Within rev-vdW-DF2, the surface reaction SiH3N(CH3)2* → SiH2N(CH3)2* + H* on NiSi (111), Ni/Si-terminated, carrying 1.9 Cp per nm² beforehand (slab area 1.54 × 10⁻¹⁴ cm² per cell) (remark: the saddle has no imaginary mode on a rigid slab; the saddle is mainly another motion than the bond's breaking) is found to have a Si-H bond length in the transition state (breaking bond) of 1.51 angstrom, a net adsorbate charge at the transition state from Bader analysis of -0.07 e and a zero-point energy contribution to the forward activation barrier of -0.03 eV.